Computed values

Within PBEsol, CdHgZn₂Se₄ [P3m1] is found to have an incompressibility of 56 GPa. Within WC, GaScO₃ [R3̄c] is found to have an incompressibility of 161 GPa. In experiments on unstrained GaP (cubic, F-43m), the bulk modulus is 89 GPa. Within PBE, GaP (gallium phosphide) [F4̄3m] (on the lattice of GaAs) is found to have an incompressibility of 39 GPa. Within PET-OMat-S (machine-learned potential), Mg₂Cd₂Se₃Te [Cm] is found to have an incompressibility of 42 GPa. Within MACE-MPA-0 (machine-learned potential), HfTaSi [Pnma] is found to have an incompressibility of 183 GPa. Within r²SCAN+D3(BJ), YOBiS₂ [P4/nmm] is found to have an incompressibility of 72 GPa. Within PBE, TiNbRu₂ [P4/mmm] is found to have an incompressibility of 226 GPa. Within MACE-MPA-0 (machine-learned potential), murdochite-type Mg₆MnO₈ is found to have an incompressibility of 135 GPa. Within SevenNet-l3i5+D3(BJ) (machine-learned potential), In₂GaAlO₆ [Cm] is found to have an incompressibility of 162 GPa. half-Heusler VFeSb was studied in PBE+U, where its incompressibility equals 155 GPa. Experiment gives AlSb (zincblende, F-43m) a bulk modulus of 58 GPa. Within PBE, wurtzite aluminum antimonide is found to have an incompressibility of 50 GPa. Hf₃Cr₂Al₃ [P6₃/mcm] was studied in MACE-MPA-0 (machine-learned potential), where its incompressibility equals 122 GPa. Within PET-OMAD-S (machine-learned potential), Mg₆S₃Se₂Te [Cm] is found to have an incompressibility of 48 GPa. WMn [P4/mmm] was studied in PET-OMat-S (machine-learned potential), where its incompressibility equals 238 GPa. SrMg₂P₂ [P3̄m1] was studied in r2SCAN, where its incompressibility equals 59 GPa. Within r2SCAN, ordered InP₀.₅Sb₀.₅ [P4̄m2] is found to have an incompressibility of 54 GPa. VCr₂Sn [Fm3̄m] was studied in LDA (remark: doubtful), where its incompressibility equals 184 GPa. Within SevenNet-0 (machine-learned potential), RuZr₃Ni₂Si₃ [P3m1] is found to have an incompressibility of 137 GPa. Within PET-OMat-S (machine-learned potential), ScInAl₂N₄ [Aem2] is found to have an incompressibility of 154 GPa. defect chalcopyrite cadmium gallium telluride was studied in PET-OMAD-S (machine-learned potential), where its incompressibility equals 29 GPa. CaHfLi2Sn4 [P4/mmm] was studied in PET-OMAD-S (machine-learned potential), where its incompressibility equals 56 GPa. GaAlNAs [Pmm2] (on the lattice of GaAlNP) was studied in PET-MAD-S 1.6 (machine-learned potential), where its incompressibility equals 145 GPa. CaTlScN₂ [R3m] was studied in PET-OMat-S (machine-learned potential), where its incompressibility equals 80 GPa. In experiments on C (diamond, Fd-3m), the bulk modulus is 440 GPa. Within WC, C (carbon) [Ia3̄] is found to have an incompressibility of 402 GPa.